First-principles data

(11-20) ordered Ga0.5Al0.5P surface in R3m, thickness t = 3.9 Å
functional: PET-OMat-S+D3(BJ) (machine-learned potential)
specific surface energy: 0.9 J/m2

(110) TiPdZn2 surface in P4/mmm, thickness t = 8.5 Å
functional: WC
remark: doubtful: it includes the strain energy of another functional's geometry
specific surface energy: 1.6 J/m2

(100) Co2NiSi6 surface in Immm, thickness t = 5.6 Å
functional: SevenNet-l3i5 (machine-learned potential)
specific surface energy: 1.5 J/m2

(11-20) ordered Mg0.5Cd0.5Te surface in P3m1, thickness t = 6.8 Å
functional: PET-OMat-S+D3(BJ) (machine-learned potential)
specific surface energy: 0.4 J/m2

(110) PtCuAl4 surface in Cmme, thickness t = 8.9 Å
functional: PET-OMat-S (machine-learned potential)
specific surface energy: 1.1 J/m2

(010) HgPb2Sn surface in Cm, thickness t = 3.4 Å
functional: PET-OMAD-S (machine-learned potential)
remark: doubtful
specific surface energy: 0.4 J/m2

(010) TiPdSi2 surface in Pmc21, thickness t = 9.5 Å
functional: PBEsol
specific surface energy: 1.5 J/m2

(100) ordered PbS0.8Se0.2 surface in Immm, thickness t = 6.4 Å
functional: PBE
specific surface energy: 0.5 J/m2

(010) marcasite iron ditelluride surface in Pnnm, thickness t = 9.2 Å
functional: PET-OMat-S (machine-learned potential)
specific surface energy: 0.7 J/m2

(010) ordered Al0.5Ga0.5As surface in Cm, thickness t = 7.9 Å
functional: r2SCAN
remark: doubtful: it includes the strain energy of another functional's geometry
specific surface energy: 0.7 J/m2

(0001) beta-silicon nitride surface, thickness t = 5.8 Å
functional: RPBE+D3
remark: doubtful: it includes the strain energy of another functional's geometry
specific surface energy: 2.8 J/m2
observed: Si3N4 (phase not stated): mean surface energy 1.8 J/m² (clean powder surface)

(10-10) CsNiCl3-type cesium cadmium bromide surface, thickness t = 6.8 Å
functional: revPBE
remark: doubtful: it includes the strain energy of another functional's geometry
specific surface energy: 0.1 J/m2